| Crystal | System | Theory | Force pulling the Mo back (at 122.28 fs) [eV/Å] | Force pulling the Mo back (at 161.28 fs) [eV/Å] | Force pulling the Mo back (at 206.28 fs) [eV/Å] | Force pulling the Mo back (at 260.28 fs) [eV/Å] |
|---|---|---|---|---|---|---|
| Mo(110), with half a layer of O in threefold hollows (2×1) | recoil ejection of Mo from the surface, kick along the outward normal to the Mo atom, which has 10 Mo-Mo and 1 Mo-O bonds to the surface and lies 1.20 Å below the highest atom, 1.12 nm² cell at 0 K, one trajectory after a recoil of 9.246 eV | r2SCAN molecular dynamics | 1.76 | 0.67 | 0.27 | 0.16 |